With B2GP-PLYP-D3(BJ)//ωB97X-D3(BJ), we obtain for the electron-attachment-induced cleavage of vapor-phase WH5 into neutral WH4 and the atomic hydrogen anion (remark: not checked against measurements) a thermochemical threshold energy at 0 K of 1.78 eV.
Calculations on the gas-phase dissociative ionization e⁻ + AlMe2(SH) → AlMe(SH)⁺ + CH3 + 2 e⁻ with PBE0-D3(BJ)//ωB97X-D3(BJ) (remark: not checked against measurements) yield a thermochemical threshold energy at 0 K of 10.12 eV.